Calculated properties

amorphous In-Zn oxide (In:Zn = 1:3), In atom (bonded to 5 O; to 4 O without the defect; 3.93 Å from the defect) at interstitial H (charge -1; as H on metal; nearest metals Zn at 1.6 Å, Zn at 1.7 Å, Zn at 2.8 Å, Zn at 3.1 Å and Zn at 3.2 Å) by LAK on r2SCAN geometries (remark: such values missed their lab check, which had only other elements; a learned potential made the glass; usually not the lowest form at this charge; includes a lasting rearrangement of the glass) => C_Q (e²qQ/h) of ¹¹⁵In -213 MHz
Si nitride Si-N bond cleavage by HF2⁻ (SiF3-N(SiH3)2 cluster, aqueous phase), 6 additional explicit waters, etchant concentration 1 mol/L, associative mechanism, alternative to the lowest-energy path located by ωB97M-V/SMD//B3LYP-D4 (remark: this method missed its lab check; rough, as a constrained structure stands in for a saddle; ωB97M-V's Si-N barriers are far below those from measured etch rates) => ΔG‡(25 °C, largest rise from reactants or any earlier minimum) 38.2 kJ/mol
bilayer of MoSiGeN4 (N-Ge-N-Mo-N-Si-N from the bottom) on MoSi2N4 sliding from AbBcBbA BcCaCcB to AbBcBbA CaAbAaC stacking, site order bottom to top, uppercase = anion, coherently strained layers by rev-vdW-DF2 (remark: not checked against measurements) => lattice constant a 2.928 Å, Δ(V_vac,top − V_vac,bottom) -214.1 mV, out-of-plane 2D switchable polarisation (magnitude of ΔPz/2) 0.948 pC/m, peak interlayer shear stress (out of AbBcBbA BcCaCcB stacking) 538 MPa
clean (111) surface of copper, N atom (in C4H12N2Ti; bonded to 2 C and Ti; one of 2 alike) of the adsorbed product of the step Ti(NMe2)3* → Ti(NMe2)2* + NMe2* (earlier: Ti(NMe2)4 dissociates at its bond to NMe2), θ = 1.14 nm⁻² by r2SCAN ΔSCF on r2SCAN+rVV10 geometries (remark: not checked against measurements; the product may have lower forms) => initial-state part of the N 1s shift (relative to N bonded to 2 C and Ti in gaseous Ti(NMe2)4, after adding the adsorbate-free surface's work function) 2.18 eV
V_O–N pair near the SiO2/Al0.25Ga0.75N heterointerface on the polar faces, 1.0 Å deep in a-SiO2 beyond interface no. 1 (metal-polar Al0.25Ga0.75N(0001)) by HSE06 (remark: one site in one model; includes a wider rearrangement of the stack; not checked against measurements) => energy of reaction for passivation, with the atomic chemical potential fixed by N2 molecules and EF at the centre of the Al0.25Ga0.75N band gap (negative if energy is released) 0.55 eV, energy of passivation by NH3 with release of 3/2 H2 (exothermic if negative), Fermi level at mid-gap of Al0.25Ga0.75N 1.67 eV
zinc-blende GaP (F-43m), interstitial Cr, in the lowest form on its migration path by r2SCAN (remark: not checked against measurements) => relaxation volume at charge +1, Fermi level at the top of the valence band 12.4 Å^3, relaxation volume in charge state +1 with the Fermi level at the conduction band minimum 9.3 Å^3
gaseous AsCl2(NEtMe), name: dichloro(ethylmethylamino)arsine by G0W0@ωB97X-D3(BJ)//ωB97X-D3(BJ) => binding energy of occupied level 13 counted down from the HOMO, degenerate levels counted once 15.5 eV, binding energy of occupied level 14 counted down from the HOMO, degenerate levels counted once 16.3 eV, binding energy of occupied level 15 counted down from the HOMO, degenerate levels counted once 16.5 eV, binding energy of occupied level 16 counted down from the HOMO, degenerate levels counted once 18.9 eV
Ni substituting for Al at the Σ3 (112)[1-10] symmetric tilt grain boundary in CsCl-type RhAl, one solute atom per 0.87 nm² by r2SCAN (remark: not checked against measurements) => ΔW_sep per solute atom (Rice-Wang), solute at the most stable site of either fracture surface, negative for embrittlement 0.67 eV, work of separation with solute minus that without, per area (solute at the most stable site of either fracture surface) 0.12 J m-2, free surface segregation energy E_seg (bulk RhAl substitutional reference, solute in its lowest-energy site on either fracture surface, exothermic negative) 0.42 eV
a-In-Zn-O (cation ratio In:Zn = 2:1), O atom (bonded to 3 In; 3.69 Å from the defect) at interstitial H (charge -1; as a hydroxyl; nearest metals In at 2.6 Å, In at 2.8 Å, In at 2.8 Å, In at 2.8 Å and In at 3.2 Å) by LAK on r2SCAN geometries (remark: such values missed their lab check; a learned potential made the glass; it may ionize in a larger cell; metals trap two of the electrons, and in HSE06 such forms are almost never as stable as charge +1; includes a lasting rearrangement of the glass) => ¹⁷O quadrupolar coupling constant C_Q 4.34 MHz
amorphous In-Ga-Zn-O (In:Ga:Zn = 2:3:1), O atom (bonded to 3 Ga; 2.57 Å from the defect) at an O vacancy holding one H (charge -1; as H on metal; the missing O was bonded to 2 In and 2 Ga; nearest metals In at 1.6 Å, In at 2.1 Å, Ga at 2.2 Å, Ga at 2.3 Å and Zn at 3.4 Å) by r2SCAN (remark: such values missed their lab check; a learned potential made the glass; metals trap two of the electrons, and in HSE06 such forms are almost never as stable as charge +1) => ¹⁷O quadrupolar coupling constant C_Q 4.31 MHz, EFG asymmetry parameter η 0.61
amorphous Ga-Zn oxide (Ga:Zn = 2:1), Zn atom (neighbours O at 1.89, 1.93 and 1.96 Å; nearest metal Zn at 2.90 Å; 2.07 Å from the defect) at an O vacancy (charge +1; the missing O was bonded to 2 Ga and 1 Zn; nearest metals Ga at 1.7 Å, Ga at 1.7 Å, Zn at 2.1 Å, Zn at 3.6 Å and Zn at 3.8 Å) by r2SCAN (remark: a learned potential made the glass; this form is never the stable one in HSE06) => s contribution to the local spin moment in the PAW sphere -0.001 electrons, np↑ − np↓ within the atomic PAW sphere 0.007 electrons, d-orbital spin population in the atom's PAW sphere 0.013 electrons
aqueous [Ge(C6H4O2)2(OH)2]²⁻, octahedral, singlet, ligand bound by 4 phenolic O; ligand, in any protonation state: catecholate by B3LYP-D4/C-PCM with 12 explicit outer waters => mean Ge–O(phenolic) bond length 1.938 Å, average Ge–O distance to the hydroxo ligands 1.864 Å, number of H-bonds donated by the solute to the outer waters 1, number of H-bonds accepted from outer-shell waters 7
gaseous SbCl3(OMe2), name: trichloro(dimethyl ether)antimony by binary-encounter-Bethe (BEB) theory on Hartree-Fock orbitals with an ωB97M-V threshold (remark: not checked against measurements) => electron impact energy at maximum σ_ion 72 eV
W(110) with 14.2 F atoms per nm² coadsorbed with a pre-existing (2×1) half monolayer of O in three-fold hollow sites, reaction F(g) → F(surface), surface unit cell of 1.13 nm² by r2SCAN+rVV10 (remark: this method missed its lab check; a rebuilt layer, which a real surface needn't reach) => coverage-averaged reaction energy, 0 → this coverage -4.49 eV
interstitial O in amorphous In-Ga-Zn oxide (In:Ga:Zn = 3:1:1), at a site where it rests at charge 0 as a peroxide ion, with O bonded to In at 2.23 Å, In at 2.26 Å, and O bonded to In at 2.08 Å, Ga at 2.14 Å, Fermi level at the conduction band minimum, against ½O2 by DD-PBE0 (remark: a learned potential made the glass; not checked against measurements, and a related check on crystals missed; a single hole may be bound too weakly; one site in one model; includes a lasting rearrangement of the glass) => energy of formation for charge state -1 0.34 eV
unsupported 10-cation-layer (111) slab cleaved from ferroelectric o-Hf0.5Zr0.5O2 (Pca21), polar axis: c, ordering: alternate Hf/Zr planes, positive face: F⁻ added, negative face: O → F, count on each face: 1 per 45 Å² cell by r2SCAN+rVV10 (remark: not checked against measurements) => mean Bader charge of the cations in cation layer 7 from the face the polarization points toward 2.67 e, mean Bader charge of the cations in cation layer 8 from the face the polarization points toward 2.67 e, mean Bader charge of the cations in cation layer 9 from the face the polarization points toward 2.68 e, mean Bader charge of the cations in cation layer 10 from the face the polarization points toward 2.66 e
second intermediate of Si-Si bond cleavage by HF2⁻ in water, computed on the Si(OH)3-SiH(SiH3)2 cluster model of silicon, 3 further explicit waters, etchant at 1 mol/L, associative path; at this point: with the bond broken and a new group on the center by ωB97M-V/SMD//B3LYP-D4 => intrinsic atomic orbital (IAO) charge on the Si center 1.99 e, IAO partial charge of the leaving silicon atom -0.45 e, Si-F WBO (newly formed bond) 0.62
α-cristobalite SiO2(101) with a surface NH2 density of 4.9 nm⁻², surface N atom (bonded to H and Si, and to Al of the adsorbate; 0.1 Å below the adsorbate-free surface's top heavy atom) beside the adsorbed product of the step N-H* + AlMe2(OiPr) → N-AlMe(OiPr)* + CH4, θ = 0.61 nm⁻² by r2SCAN on r2SCAN+rVV10 geometries (remark: one of several forms of this termination; the surface is metastable, as it has a lower form; the product may have lower forms) => Bader charge on N in the ground state -1.95 e, Q_Bader of N (final state, incl. core-hole charge) -1.51 e
Ni3Si (Pm-3m), Os on Si's site by r2SCAN => net Bader charge of osmium -0.14 e, magnetic moment on the Os atom 0.81 μB, Ω_rel 5.1 Å^3, closest Os-Ni contact 2.48 Å
atomic N on the Si/Ti-terminated C54-TiSi2(131) surface, axes a < b < c, the most weakly bound atom of an adsorbed layer of 9.5 N atoms/nm² (7 per cell), with the others left on the surface, most stable site by rev-vdW-DF2 (remark: the layer reconstructs the surface, and other reconstructions may be lower) => N vibrational frequency (lowest of three modes, frozen lattice) 336 cm^-1, N local vibrational mode (LVM) frequency, middle of three, host frozen 503 cm^-1, highest of the three N normal-mode frequencies in a rigid host 796 cm^-1
cubic Sc2O3 (Ia-3), Bi on Sc's site, on the 8a site with 6 O neighbours at a mean 2.12 Å, with the pure elements as reservoirs by HSE06 (remark: a hybrid suits this metal reservoir poorly; not checked against measurements) => E_form (EF at midgap) 7.68 eV, ground-state defect charge for EF − EV = Eg/2 0.00 e, formation energy E_f of the defect with charge +2 for a Fermi level at the top of the valence band 3.55 eV, formation energy E_f of the defect with charge 0 for a Fermi level at the top of the valence band 7.68 eV, formation energy E_f of the defect with charge -2 for a Fermi level at the top of the valence band 17.57 eV
Si vacancy plus 4 H atoms near the interface of Si2N2O on an Si(001) substrate, in the silicon, 3.5 Å away from interface 1 by HSE06 (remark: one site in one model; not checked against measurements) => binding energy (positive if bound) relative to 4 separate atoms of interstitial H 8.4 Å into the Si (Fermi level at the CBM of Si) 8.92 eV
reaction Al(CH3)3* → Al(CH3)2* + CH3* on Al-terminated γ-TiAl(110) precovered with 17.5 Al per nm², 1.37 nm² surface supercell by RPBE//rev-vdW-DF2 => apparent activation energy relative to the gas-phase reactant -0.06 eV, ΔΔE_TS (covered − clean, each vs. gas phase) 0.06 eV
intermediate of the gas-phase ligand exchange Ru(MeCp)2 + Al(CH3)3 → Ru(MeCp)(CH3) + Al(MeCp)(CH3)2, singlet spin state, old bonds retained alongside the new by ωB97X-D3(BJ) => S − S(separated reactants) at 298 K and 1 bar -175.5 J/(mol K), additional inter-reactant Ru–Al bond distance 2.72 Å, Mayer bond order of the additional Ru–Al bond between the two reactants 0.17, sum of Hirshfeld charges on the atoms of the first reactant 0.22 e
bare, unpassivated NiSi(010) (space group No. 62, Pnma setting, b shortest), Cl atom (bonded to Si of the surface) of reacted WCl5 (split into Cl4W (on Ni and Si) and Cl (on Si)), θ = 0.89 nm⁻² by r2SCAN ΔSCF on r2SCAN+rVV10 geometries (remark: its lab check passed, but had no case like this; the thin slab distorts; the surface is metastable, as it has a lower form; other products may be lower) => Cl 2p3/2 core-level binding energy (CLBE, Fermi-level reference, aligned to one measured peak) 198.53 eV
substitutional Sb on the Ni site in amorphous Ni50Ta50, site average by PBEsol on r2SCAN geometries (remark: the same calculation in r2SCAN missed its lab check; a learned potential made the glass; some hops end in hardly any well; only 2 sites gave a value; sites were chosen for an easy hop of the host's atom) => activation energy of the vacancy hop relative to that of Ni itself (difference in barriers minus vacancy binding) -0.53 eV
O vacancy with one H inside, in amorphous InWO (cation ratio In:W = 5:1), EF = EC, 12 sampled sites capable of trapping electrons by r2SCAN (remark: a learned potential made the glass; not checked against measurements; single trapped electrons weren't searched, and may be lower in hybrids) => proportion of sites with equilibrium charge state +1 100 %
nitrogen dangling bond with three Ga neighbours plus an added F atom, near the interface of an Al2O3 on GaN(0001) stack, 1.3 Å deep in GaN, interface 2, N-face (000-1) GaN/Al2O3 by TASK (remark: one site in one model; a lower structure may be missing; the passivant doesn't stay bonded at the defect; the defect moves or rebonds away from this site; its depth differs with its charge; the same calculation in HSE06 missed its lab check) => ε(-1/-2) − E_VBM, GaN 1.49 eV
reaction Ir(EtCp)(CO)2* → Ir(CO)2* + (EtCp)* on Ir(111) precovered with 7.4 O per nm², 1.61 nm² surface supercell by harmonic transition-state theory on RPBE//rev-vdW-DF2 (remark: may be too fast, as any rise to the separated fragments isn't counted) => log10 γ (reaction probability per gas-phase collision with the surface, no blocking by the layer, 300 °C) -16.5
the aqueous cleavage of the Si-N bond of Si(NHSiH3)(OH)2-NHSiH3 (a cluster model of silicon nitride) by H2PO4⁻, 3 further explicit waters, etchant at 1 mol/L, associative path by r2SCAN-D4/SMD//B3LYP-D4 (remark: this method missed its lab check) => reactant-complex free energy at 25 °C, referenced to the free reactants 0.5 kJ/mol, free energy of the Si–O bond-forming transition state TS1 relative to the isolated reactants at 25 °C 50.8 kJ/mol, relative Gibbs energy of the intermediate adduct (25 °C, separated reactants taken as zero) -5.5 kJ/mol, Gibbs free energy of TS2 (Si–N bond cleavage) relative to the separated reactants at 25 °C -0.7 kJ/mol, relative free energy of the product complex (PC) at 25 °C, with the sum of the isolated reactants set to zero -39.7 kJ/mol
bond scission step Si2Cl6* → SiCl2SiCl3* + Cl* on the Co/Si-terminated (100) facet of CoSi decorated with Co adatoms at 20.5 nm⁻², 1.17 nm² surface supercell by harmonic transition-state theory on rev-vdW-DF2 (remark: this method missed its lab check on clean surfaces' barriers; it may split as it lands; may be too fast, as any rise to the separated fragments isn't counted; further bonds break past the saddle) => log10 of the forward rate coefficient in s⁻¹ at 200 °C 11.2, log10 of the forward rate coefficient in s⁻¹ at 300 °C 11.4, log10 of the forward rate coefficient in s⁻¹ at 400 °C 11.6
wurtzite indium nitride, Ti dopant on an In site (Ti_In), +1 charge state, 1 × 10²⁰ defects per cm³, excluding phonon scattering by free carriers by r2SCAN + T-matrix and Boltzmann transport (remark: this method missed its lab check on dopants that give free carriers) => avg. phonon-defect scattering rate (ΔM only, f = 0.5 THz) 0.0067 ns⁻¹, avg. phonon-defect scattering rate (ΔM only, f = 1 THz) 0.10 ns⁻¹, avg. phonon-defect scattering rate (ΔM only, f = 1.5 THz) 0.50 ns⁻¹, avg. phonon-defect scattering rate (ΔM only, f = 2 THz) 1.6 ns⁻¹, avg. phonon-defect scattering rate (ΔM only, f = 3 THz) 15 ns⁻¹, avg. phonon-defect scattering rate (ΔM only, f = 4 THz) 38 ns⁻¹